Simulation summary

cubic TiV4Nb (space group F-43m) by PET-OMat-S (machine-learned potential) -> volume 15 Å³/atom